Calculated properties

polar orthorhombic (Pca21) ZrO2 with La on 6.25% of the cation sites, Ti on 3.12% of the cation sites and compensating vacancies on 1.56% of the O sites, stress-free, one quasi-random Zr29La2TiO63 cell, single domain, axis 1 the long one and 3 along the polarization as counted from fluorite by r2SCAN (remark: not checked against measurements) => stiffness tensor element c44 76 GPa, stiffness tensor element c55 60 GPa, stiffness tensor element c66 96 GPa
amorphous indium-gallium oxide (1:5 In:Ga), O atom (bonded to 3 Ga; 3.00 Å from the defect) at interstitial H (charge -1; as a hydroxyl; nearest metals Ga at 2.4 Å, Ga at 2.7 Å, In at 2.7 Å, Ga at 2.9 Å and Ga at 3.6 Å) by HSE06 on r²SCAN geometries (remark: such values missed their lab check; a learned potential made the glass; metals trap two of the electrons, and in HSE06 such forms are almost never as stable as charge +1; includes a lasting rearrangement of the glass) => ¹⁷O quadrupolar coupling constant C_Q 5.60 MHz
Hf in place of one Ru atom 3.9 Å below the stepped Ru(10-15) surface by BEEF-vdW on rescaled rev-vdW-DF2 geometries (remark: the same calculation in rev-vdW-DF2 missed its lab check on pure metals) => substitution energy E_sub (Hf on the Ru site, elemental solid reference states) -0.95 eV
fluorine interstitial (F_i) in amorphous In-Ga oxide with In:Ga = 2:1, fluoride site at q = -1, bond lengths F–Ga 1.87 Å and F–In 2.24 Å, E_F at the CBM, referenced to ½F₂ by HSE06 (remark: a learned potential made the glass; not checked against measurements; one site in one model) => E_form, charge state -1 -2.81 eV
C (Fd3̄m, #227), C PKA, T = 0 K, 184 atoms, CN = 4 (C), initial velocity along [-1 0.19 0], 47° off the PKA→bonded neighbor vector, impact parameter b = 0.7 Å to C 3.5 Å ahead by r²SCAN molecular dynamics (remark: not checked against measurements; from the kinematics of one head-on collision with a free atom) => threshold H ion energy for any lasting displacement damage 120 eV, threshold He ion energy for any lasting displacement damage 45.6 eV, threshold B ion energy for any lasting displacement damage 34.3 eV, threshold F ion energy for any lasting displacement damage 36.0 eV, threshold Ar ion energy for any lasting displacement damage 48.1 eV, threshold As ion energy for any lasting displacement damage 71.8 eV
layered hexagonal phase of Al₀.₆₇Sc₀.₃₃N with a lanthanum cation fraction of 8.33%, constrained to stay flat, epitaxial constraint: wurtzite-phase (0001), biaxial strain -1%, single quasirandom configuration, Al₂₈Sc₁₆La₄N₄₈ by r2SCAN (remark: not checked against measurements) => cell parameter a 3.300 Å, lattice parameter c 4.785 Å
amorphous indium gallium zinc oxide with an atomic ratio of In:Ga:Zn = 1:3:6, O atom (bonded to 3 Ga; 2.92 Å from the defect) at an O vacancy holding one H (charge +1; as H on metal; the missing O was bonded to 1 Ga and 3 Zn; nearest metals Ga at 1.7 Å, Zn at 2.1 Å, Zn at 2.4 Å, Zn at 2.8 Å and Zn at 3.3 Å) by HSE06 on r²SCAN geometries (remark: such values missed their lab check; a learned potential made the glass) => ¹⁷O quadrupolar coupling constant C_Q 5.78 MHz
am-InGaZnO₄, Zn atom (bonded to 4 O; 3.65 Å from the defect) at interstitial H (charge -1; as H on metal; nearest metals In at 1.7 Å, Ga at 2.4 Å, In at 2.6 Å, In at 3.1 Å and In at 3.2 Å) by r2SCAN (remark: such values missed their lab check; a learned potential made the glass; usually not the lowest form at this charge) => ⁶⁷Zn quadrupole coupling C_Q (eQV_zz/h) 19.8 MHz, η_Q 0.45
a 6-atom Ir cluster on bare TaC(100), lowest form found, unreacted with the surface by r²SCAN+rVV10 (remark: this method missed its lab check; a larger cell may hold a lower, longer shape) => E_(N−1) + E_1 − E_N (adsorbed clusters and isolated adatom) 0.93 eV
Si, substitutional Se, charge state +1, 1 unpaired electron, free-carrier scattering neglected, defect concentration 1 × 10²⁰ cm⁻³ by PBEsol (partly with r²SCAN force constants) + T-matrix and Boltzmann transport (remark: the same calculation in r2SCAN missed its lab check on dopants that give free carriers; leaves out scattering by the defect's spin or reorientation; from a small supercell, whose images affect the defect strongly) => lattice thermal conductivity (LTC) at T = 200 K 95.6 W/m·K, lattice thermal conductivity (LTC) at T = 400 K 50.8 W/m·K, lattice thermal conductivity (LTC) at T = 600 K 35.3 W/m·K
hexafluoroacetylacetone (enol) adsorbed on bare TiN(100), coverage 0.86 per nm², reacted: split into C5H2O2F5 (on Ti) and F (on Ti), 1 C-F bond opened by vdW-DF2 (remark: the same calculation in r2SCAN+rVV10 missed its lab check; other products may be lower) => reaction energy for chemisorption from the gas, with reaction at the surface (negative = exothermic) -4.11 eV
an O vacancy in a stack of amorphous SiO2 between TaN(001) electrodes with 4.0 more O per nm², 2.0 Å from the electrode's outer plane at interface 2, at a site bonded to 1 Si + 1 Ta, 8.0×10¹³ per cm² by HSE06 (remark: one site in one model; in the electrode's N vacancy, the O ends in a void beside the site; not checked against measurements) => O scavenging energy, site to electrode interstitial (negative if favorable) 4.76 eV, gettering energy of this site's O at pre-existing N vacancies in the electrode (negative = favorable) 4.43 eV
bare molybdenum(110), reaction Mo(PhEt)2 → C16H19Mo* + H* (by C-H scission; Mo(PhEt)2 = bis(ethylbenzene)molybdenum) at a full inhibitor layer of acetic acid (bound by AcOH → C2H3O* + O* + ½ H2; 3.9 per nm²), less one molecule per cell,, in-plane cell area 1.54 nm² by rev-vdW-DF2//r²SCAN+rVV10 (remark: not checked against measurements; the inhibitors move aside, over an unknown barrier) => energy of the adsorbed products relative to the separated reactants -1.53 eV
Nb single atom + V_Se(top) in free-standing 1T-PtSe₂ monolayer, adsorbed from above by r²SCAN+rVV10 => Bader charge of Nb 1.37 e, Hirshfeld magnetic moment of Nb 0.97 μ_B, net magnetic moment (spin) 1 μ_B, shortest Nb-Pt distance 2.46 Å
zinc blende GaN co-doped with 16.7% Zn and 16.7% Zr on the cation sites, fully relaxed, single Ga₃₂Zn₈Zr₈N₄₈ SQS by r²SCAN+rVV10 => effective coordination number of nitrogen 3.9, mean bond length around N 1.982 Å
ferroelectric LiNbO₃ (R3c, #161), Ge incorporated on the Li sublattice by r²SCAN with HSE06 band edges (remark: the host's gap is unsure) => transition level ε(+1/+3) measured from the VBM 4.16 eV, transition level ε(+1/+3) measured down from the CBM 0.88 eV
Ru + F⁺ dissociation channel of gas-phase RuF⁺ by ωB97M-V//ωB97X-D3(BJ) (remark: not checked against measurements; unsure, as CCSD(T) disagrees; includes a large, rough spin-orbit shift; an atom's spin-orbit lowering may be too small) => reaction energy for dissociation at 0 K 13.67 eV
amorphous indium gallium zinc oxide with an atomic ratio of In:Ga:Zn = 4:2:3, O atom (bonded to 2 In and 2 Ga; 2.74 Å from the defect) at an O vacancy (charge +2; the missing O was bonded to 1 In, 2 Ga and 1 Zn; nearest metals In at 2.2 Å, Ga at 2.2 Å, Ga at 2.4 Å, Zn at 3.1 Å and Ga at 3.2 Å) by LAK on r²SCAN geometries (remark: such values missed their lab check; a learned potential made the glass; the structure isn't a minimum in HSE06) => ¹⁷O quadrupolar coupling constant C_Q -1.97 MHz
a-HfO₂ slab with 6.7 surface OH per nm², reaction O-H* + HfCp2Cl2 → O-Hf(C5H5)Cl2* + CpH (HfCp2Cl2 = dichlorobis(cyclopentadienyl)hafnium) at a full inhibitor layer of butanethiol (bound by BuSH + OH* → C4H9S* + H2O; 3.3 per nm²), less one molecule per cell,, in-plane cell area 1.19 nm² by ωB97M-V//r²SCAN+rVV10 (remark: not checked against measurements; from a constrained structure, not a true saddle; one patch of a glass that a learned potential made) => TS energy relative to separated reactants 0.28 eV, activation barrier from the adsorbed state 1.23 eV, TS energy on the inhibited surface relative to that on the uninhibited surface, each at its best site 0.94 eV
α-quartz O₂Si, Si self-interstitial, total spin moment of 0 μB in the +2 charge state and 1 μB in the +1 charge state, with a metastable structure in the +2 charge state by DD-r²SCAN (remark: one vibration describes it poorly; other motions may carry the capture; the carrier changes its orbital on the way; such barriers missed their lab check, and real ones can be far lower) => Marcus barrier for electron capture in charge state +2 0.62 eV, Marcus barrier for hole capture in charge state +1 0.68 eV
zinc blende GaN with Ca on 4.17% of the cation sites and Si on 4.17% of the cation sites, stress-free, one quasi-random Ga44Ca2Si2N48 cell by LDA (remark: not checked against measurements) => energy difference from the wurtzite phase, E − E_wurtzite 24.8 meV per formula unit
the aqueous cleavage of the Al-O bond of Al(OH)2(H2O)-OSi(OH)3 (a cluster model of a silicate of Al) by Cl⁻, 3 further explicit waters, etchant at 1 mol/L, a path on which the metal first binds the new group by ωB97M-V/C-PCM//B3LYP-D4 (remark: this method missed its lab check; the metal has fewer neighbors than in many solids, so may react far more easily than its film; the metal may hold too few waters; ωB97M-V's barriers on metals are below measured ones; forms with a further bridge, which can be much lower, were left out) => Gibbs free energy of activation ΔG‡ at 25 °C for the greatest climb from the reactants or any previously reached minimum 51.8 kJ/mol, log10(k_Eyring/s⁻¹) per bond at 25 °C with 1 mol/L etchant 3.7
rutile TiO2 with 1 Mg for Ti and 2 F for O in 16 formula units, lowest arrangement found, stress-free, space group Cm, the ideal rutile cell's axes a ≤ b by PBEsol (remark: not checked against measurements; functionals disagree on whether it's polar; the soft mode is very sensitive to the pseudopotentials; the cell is polar, so this may be a frozen ferroelectric's response; undoped rutile TiO2 comes out much too soft; includes local shifts around the defects) => P_ionic from formal oxidation states 3.8 μC cm⁻²
amorphous indium gallium zinc oxide with an atomic ratio of In:Ga:Zn = 1:1:2, O atom (neighbours Ga at 1.80 Å (which has 4 O), Zn at 1.87 Å (4 O), In at 2.14 Å (6 O)), defect-free, melt-quenched sample 4 by r²SCAN ΔSCF (remark: not checked against measurements; a learned potential made the glass) => core-electron binding energy shift ΔCEBE of O 1s from the O mean in the defect-free film 0.20 eV
hydrogenated amorphous silicon carbon nitride (SiCN:H) with 39 at.% H (model composition Si₃₆N₂₂C₂₈H₅₄), reaction Si-CH3 + HBr → Si-Br + CH4 of one molecule with one Si-CH3 bond, at one 1.87 Å bond picked as typical, with the attacked Si bonded to 1 H and 3 C, and the leaving C to 3 H and 1 Si at angles of 105°, 113° and 114° to the bond, in the product by r²SCAN+rVV10 (remark: the glass is a bond-switching model) => Bader effective charge of the Si being attacked 2.68 e, AIM charge on the bromine atom from the reactant molecule -0.70 e
beta-Si3N4 (P63/m), interstitial Pd by r2SCAN (remark: the spin is unsure; a lower state may be missing) => unpaired electron number in the q = +2 state 2, unpaired electron number in the q = +1 state 1, unpaired electron number in the q = 0 state 0.0, unpaired electron number in the q = -2 state 0.0, μ_Pd in the PAW sphere at defect charge state q = +2 1.09 μ_B, μ_Pd in the PAW sphere at defect charge state q = +1 0.71 μ_B
formation of [MoO₂(C₂H₃O₂)(OH)(H₂O)₂] from [MoO₂(OH)₂(H₂O)] and C₂H₄O₂ in aqueous solution, ligand, in any protonation state: acetate by ωB97M-V/SMD//B3LYP-D4 with 12 explicit outer waters (remark: not checked against measurements, and ωB97M-V/SMD's mean absolute error on binding constants is 1.8 log units) => log_10 K (25 °C) 3.8, standard reaction Gibbs energy at 25 °C -21.6 kJ/mol
the reaction Si2H6* + Cl* → SiH3SiH2* + HCl* on Mo/Si-terminated tetragonal MoSi2(110) by harmonic transition-state theory on RPBE//rev-vdW-DF2 (remark: an adsorbate has partly split) => log10 k_fwd (s⁻¹ per site, unit coverages) at 200 °C 1.1, log10 k_fwd (s⁻¹ per site, unit coverages) at 300 °C 3.2, log10 k_fwd (s⁻¹ per site, unit coverages) at 400 °C 4.6, log10 k_b (s⁻¹ per site, unit coverages) at 300 °C 10.6
monoclinic ZrO2 (P21/c), Mg migration by the interstitial mechanism, path: the lowest for long-range travel, charge +2 by r2SCAN (remark: a rival form or path lies close; it may have changed its form; not checked against measurements) => E_m at -2% biaxial (001) in-plane strain 2.451 eV, E_m at +2% biaxial (001) in-plane strain 2.327 eV
Au (single atom) / free-standing pristine 1L 1T-TiS₂ by rev-vdW-DF2 on r²SCAN+rVV10 geometries (remark: the same calculation in r2SCAN+rVV10 missed its lab check) => E_b at the lowest-energy site, relative to the free atom (positive = bound) 1.68 eV, E_TS (through-sheet penetration, free atom = 0) 0.31 eV
Ba₂Pd (Pnma, #62), r²SCAN geometry, b < a < c setting by HSE06 + Boltzmann transport with a constant relaxation time (remark: the same calculation in r2SCAN missed its lab check on Hall coefficients for a constant mean free path; so anisotropic that a polycrystal's value can lie far from the mean) => weak-field ordinary Hall coefficient at 295 K with the magnetic field along the a axis 37.8 ×10⁻¹⁰ m³/C, low-field Hall coefficient R_0 for H ∥ b at T = 295 K 14.0 ×10⁻¹⁰ m³/C, R_H (ordinary, B → 0, B ∥ c, T = 295 K, negative if electron-like) 10.1 ×10⁻¹⁰ m³/C, 295 K ordinary Hall coeff. (low field, avg. over directions, − for electrons, + for holes) 20.6 ×10⁻¹⁰ m³/C
the aqueous equilibrium [ZrF2(OH)2(H2O)2] ⇌ [ZrF2(OH)3(H2O)]⁻ + H⁺ by DLPNO-CCSD(T)/CBS//B3LYP-D4 plus ωB97M-V/SMD solvation with no outer waters and a literature proton hydration energy (remark: the same calculation in ωB97M-V/SMD missed its lab check; the method's mean absolute error on like measurements is 4.4 log units) => pKa (25 °C) 9.1